At the HSE06 level, RbLiCrO4 (P31c) shows a calculated Eg (direct) of 4.571 eV.